* Pd3Ni2 in C2/c, (0 0 1)-oriented surface, 8.6 Å thin film: HSE06 hybrid DFT calculated VBM–CBM gap 0.00 eV
* Zr4Cu3 in I4/mmm, (1 0 0)-oriented surface, 8.0 Å thin film: MACE-MPA-0 (machine-learned potential) surface energy γ 1.73 J m-2